## amorphous phase of In-Ga-Zn-O with 10:1:1 cation stoichiometry, O atom (bonded to 3 In and 1 Zn at 2.08 to 2.21 Å), defect-free quenched configuration #4
r²SCAN with semicore states results
remark: such values missed their lab check; a learned potential made the glass
electric quadrupole coupling constant C_Q of the O-17 nucleus: 2.76 MHz

## amorphous phase of In-Ga-Zn-O with 2:1:2 cation stoichiometry, O atom (bonded to 3 In at 2.08 to 2.11 Å), defect-free quenched configuration #2
r²SCAN with semicore states results
remark: such values missed their lab check; a learned potential made the glass; the sign means little, as η is near 1
electric quadrupole coupling constant C_Q of the O-17 nucleus: -3.79 MHz

## melt-quenched amorphous InGaZnO$_{4}$ (quench rate 3 K/ps), O atom (bonded to 2 In and 2 Zn; 4.00 Å from the defect) at an O vacancy holding two H (charge +2; as one H on metal and a hydroxyl; the missing O was bonded to 3 Ga; nearest metals Ga at 1.6 Å, Ga at 2.1 Å, Ga at 2.7 Å, Ga at 2.9 Å and In at 3.4 Å)
LAK on r²SCAN geometries results
remark: such values missed their lab check; a learned potential made the glass; includes a lasting rearrangement of the glass
electric quadrupole coupling constant C_Q of the O-17 nucleus: -1.97 MHz

## amorphous phase of In-Ga-Zn-O with 1:3:6 cation stoichiometry, O atom (bonded to 1 In and 3 Zn; 3.29 Å from the defect) at an O vacancy holding two H (charge +2; as one H on metal and a hydroxyl; the missing O was bonded to 1 In, 1 Ga and 1 Zn; nearest metals Ga at 2.1 Å, Zn at 2.5 Å, In at 2.7 Å, Zn at 3.3 Å and Ga at 3.5 Å)
HSE06 on r²SCAN geometries results
remark: such values missed their lab check; a learned potential made the glass
electric quadrupole coupling constant C_Q of the O-17 nucleus: 2.53 MHz

## a-InGaO (In:Ga = 3:1), O atom (bonded to 3 In; 2.98 Å from the defect) at an O vacancy holding one H (charge -1; as H on metal; the missing O was bonded to 3 In and 1 Ga; nearest metals In at 2.0 Å, Ga at 2.1 Å, In at 2.5 Å, In at 3.3 Å and In at 3.6 Å)
DFT-r2SCAN results
remark: such values missed their lab check; a learned potential made the glass; it may ionize in a larger cell; metals trap two of the electrons, and in HSE06 such forms are almost never as stable as charge +1; includes a lasting rearrangement of the glass
electric quadrupole coupling constant C_Q of the O-17 nucleus: 5.56 MHz
asymmetry parameter η of the electric field gradient tensor: 0.60

## a-InZnO (In:Zn = 2:1), O atom (bonded to 3 In and 1 Zn; 3.92 Å from the defect) at an O vacancy holding one H (charge -1; as H on metal; the missing O was bonded to 3 In; nearest metals In at 2.0 Å, In at 2.0 Å, In at 2.2 Å, In at 3.3 Å and In at 3.8 Å)
LAK on r²SCAN geometries results
remark: such values missed their lab check; a learned potential made the glass; the structure isn't a minimum in HSE06; it may ionize in a larger cell; metals trap two of the electrons, and in HSE06 such forms are almost never as stable as charge +1; includes a lasting rearrangement of the glass
electric quadrupole coupling constant C_Q of the O-17 nucleus: -2.92 MHz

## amorphous phase of In-Ga-Zn-O with 4:2:3 cation stoichiometry, O atom (bonded to 2 In and 2 Zn; 3.26 Å from the defect) at an O vacancy holding one H (charge +1; as H on metal; the missing O was bonded to 2 In and 2 Zn; nearest metals In at 2.0 Å, Zn at 2.2 Å, In at 2.3 Å, Zn at 2.6 Å and In at 3.4 Å)
DFT-r2SCAN results
remark: such values missed their lab check; a learned potential made the glass; the sign means little, as η is near 1
electric quadrupole coupling constant C_Q of the O-17 nucleus: -0.75 MHz
asymmetry parameter η of the electric field gradient tensor: 0.97

## Ga$_{2}$O$_{3}$ in the amorphous phase, O atom (bonded to 3 Ga at 1.86 to 1.96 Å) (the lower in coupling of 2 such), defect-free quenched configuration #3
DFT-r2SCAN results
remark: such values missed their lab check; a learned potential made the glass
electric quadrupole coupling constant C_Q of the O-17 nucleus: 4.93 MHz
asymmetry parameter η of the electric field gradient tensor: 0.44

## amorphous phase of In-Ga-Zn-O with 3:2:1 cation stoichiometry, O atom (bonded to 3 In and 1 Ga; 2.65 Å from the defect) at interstitial H (charge -1; as H on metal; nearest metals In at 1.9 Å, In at 2.0 Å, Ga at 2.8 Å, Ga at 3.0 Å and In at 3.5 Å)
DFT-r2SCAN results
remark: such values missed their lab check; a learned potential made the glass; the structure isn't a minimum in HSE06; usually not the lowest form at this charge
electric quadrupole coupling constant C_Q of the O-17 nucleus: -1.91 MHz
asymmetry parameter η of the electric field gradient tensor: 0.67

## a-InZnO (In:Zn = 5:1), O atom (bonded to 2 In and 2 Zn; 3.38 Å from the defect) at interstitial H (charge -1; as a hydroxyl; nearest metals Zn at 2.1 Å, In at 2.5 Å, In at 2.5 Å, In at 2.6 Å and In at 3.2 Å)
LAK on r²SCAN geometries results
remark: such values missed their lab check; a learned potential made the glass; it may ionize in a larger cell; metals trap two of the electrons, and in HSE06 such forms are almost never as stable as charge +1
electric quadrupole coupling constant C_Q of the O-17 nucleus: -2.24 MHz

## In$_{2}$O$_{3}$ in the amorphous phase, O atom (bonded to 3 In; 1.91 Å from the defect) at interstitial H (charge +1; as a hydroxyl; nearest metals In at 2.9 Å, In at 2.9 Å, In at 2.9 Å, In at 3.1 Å and In at 3.1 Å)
LAK on r²SCAN geometries results
remark: such values missed their lab check; a learned potential made the glass
electric quadrupole coupling constant C_Q of the O-17 nucleus: 2.94 MHz

## amorphous phase of In-Ga-Zn-O with 2:3:1 cation stoichiometry, O atom (bonded to 3 In and 1 Zn; 2.80 Å from the defect) at interstitial H (charge +1; as a hydroxyl; nearest metals Ga at 2.4 Å, In at 2.4 Å, Zn at 2.5 Å, Ga at 2.6 Å and Ga at 2.9 Å)
LAK on r²SCAN geometries results
remark: such values missed their lab check; a learned potential made the glass
electric quadrupole coupling constant C_Q of the O-17 nucleus: 1.98 MHz

## amorphous phase of In-Ga-Zn-O with 3:1:2 cation stoichiometry, O atom (bonded to 3 In and 1 Ga at 1.93 to 2.58 Å), defect-free quenched configuration #6
HSE06 on r²SCAN geometries results
remark: such values missed their lab check; a learned potential made the glass; the sign means little, as η is near 1
electric quadrupole coupling constant C_Q of the O-17 nucleus: -2.76 MHz

## amorphous In-Ga-Zn oxide (In:Ga:Zn = 1:3:2), O atom (bonded to 2 Ga and 2 Zn; to 2 Ga and 1 Zn without the defect; 3.04 Å from the defect) at an O vacancy (charge 0; the missing O was bonded to 1 In and 2 Ga; nearest metals Ga at 1.5 Å, Ga at 1.6 Å, In at 2.7 Å, Zn at 3.3 Å and In at 3.5 Å)
DFT-r2SCAN results
remark: such values missed their lab check; a learned potential made the glass
electric quadrupole coupling constant C_Q of the O-17 nucleus: 3.58 MHz
asymmetry parameter η of the electric field gradient tensor: 0.88

## amorphous In-Ga-Zn oxide (In:Ga:Zn = 2:1:1), O atom (bonded to 3 In; 3.80 Å from the defect) at an O vacancy holding two H (charge +2; as one H on metal and a hydroxyl; the missing O was bonded to 2 In and 2 Zn; nearest metals Zn at 1.9 Å, In at 2.2 Å, In at 2.2 Å, Zn at 2.6 Å and Zn at 3.5 Å)
HSE06 on r²SCAN geometries results
remark: such values missed their lab check; a learned potential made the glass
electric quadrupole coupling constant C_Q of the O-17 nucleus: 4.92 MHz

## amorphous phase of In-Ga-Zn-O with 1:4:1 cation stoichiometry, O atom (neighbours Ga at 1.82 Å (which has 4 O), Zn at 1.90 Å (4 O), Ga at 1.92 Å (3 O); 3.29 Å from the defect) at an O vacancy holding one H (charge -1; as H on metal; the missing O was bonded to 1 In and 2 Ga; nearest metals Ga at 1.7 Å, In at 1.8 Å, Ga at 2.3 Å, Ga at 3.2 Å and Ga at 3.3 Å)
DFT-r2SCAN results
remark: such values missed their lab check; a learned potential made the glass; metals trap two of the electrons, and in HSE06 such forms are almost never as stable as charge +1
electric quadrupole coupling constant C_Q of the O-17 nucleus: 4.58 MHz
asymmetry parameter η of the electric field gradient tensor: 0.16

## amorphous Ga-Zn oxide (Ga:Zn = 2:1), O atom (bonded to 3 Ga; 3.00 Å from the defect) at interstitial H (charge +1; as a hydroxyl; nearest metals Ga at 2.4 Å, Zn at 2.5 Å, Ga at 2.7 Å, Ga at 2.8 Å and Zn at 2.8 Å)
HSE06 on r²SCAN geometries results
remark: such values missed their lab check; a learned potential made the glass
electric quadrupole coupling constant C_Q of the O-17 nucleus: 5.85 MHz

## a-InGaO (In:Ga = 1:2), O atom (bonded to 3 Ga at 1.84 to 2.07 Å), defect-free quenched configuration #1
HSE06 on r²SCAN geometries results
remark: such values missed their lab check; a learned potential made the glass
electric quadrupole coupling constant C_Q of the O-17 nucleus: -5.96 MHz

## amorphous phase of In-Ga-Zn-O with 5:1:3 cation stoichiometry, O atom (neighbours In at 2.10 Å (which has 6 O), In at 2.11 Å (6 O), Zn at 2.20 Å (4 O), Zn at 2.22 Å (4 O); 2.58 Å from the defect) at interstitial H (charge -1; as H on metal; nearest metals Zn at 1.7 Å, Zn at 1.8 Å, Zn at 1.9 Å, In at 3.3 Å and In at 3.3 Å)
LAK on r²SCAN geometries results
remark: such values missed their lab check; a learned potential made the glass; usually not the lowest form at this charge; the sign means little, as η is near 1
electric quadrupole coupling constant C_Q of the O-17 nucleus: -3.61 MHz
asymmetry parameter η of the electric field gradient tensor: 0.95

## a-GaZnO (Ga:Zn = 1:2), O atom (bonded to 2 Ga and 2 Zn; 2.90 Å from the defect) at an O vacancy holding one H (charge +1; as H on metal; the missing O was bonded to 2 Ga and 1 Zn; nearest metals Ga at 1.8 Å, Zn at 1.9 Å, Zn at 2.5 Å, Ga at 3.2 Å and Zn at 3.6 Å)
HSE06 on r²SCAN geometries results
remark: such values missed their lab check; a learned potential made the glass; includes a lasting rearrangement of the glass
electric quadrupole coupling constant C_Q of the O-17 nucleus: -3.07 MHz

## amorphous phase of In-Ga-Zn-O with 3:1:1 cation stoichiometry, O atom (bonded to 3 In and 1 Zn at 1.90 to 2.26 Å), defect-free quenched configuration #2
DFT-r2SCAN results
remark: such values missed their lab check; a learned potential made the glass
electric quadrupole coupling constant C_Q of the O-17 nucleus: -1.64 MHz
asymmetry parameter η of the electric field gradient tensor: 0.41

## a-InGaO (In:Ga = 1:1), O atom (bonded to 3 Ga at 1.81 to 2.04 Å), defect-free quenched configuration #3
LAK on r²SCAN geometries results
remark: such values missed their lab check; a learned potential made the glass
electric quadrupole coupling constant C_Q of the O-17 nucleus: 5.42 MHz

## amorphous In-Ga-Zn oxide (In:Ga:Zn = 4:1:1), O atom (bonded to 4 In; 3.84 Å from the defect) at interstitial H (charge +1; as a hydroxyl; nearest metals Zn at 2.3 Å, In at 2.6 Å, Ga at 2.7 Å, In at 2.7 Å and In at 2.9 Å)
DFT-r2SCAN results
remark: such values missed their lab check; a learned potential made the glass; includes a lasting rearrangement of the glass
electric quadrupole coupling constant C_Q of the O-17 nucleus: -1.18 MHz
asymmetry parameter η of the electric field gradient tensor: 0.45

## amorphous phase of In-Ga-Zn-O with 2:2:1 cation stoichiometry, O atom (bonded to 4 In and 1 Ga at 1.93 to 2.49 Å), defect-free quenched configuration #2
r²SCAN with semicore states results
remark: such values missed their lab check; a learned potential made the glass
electric quadrupole coupling constant C_Q of the O-17 nucleus: 1.68 MHz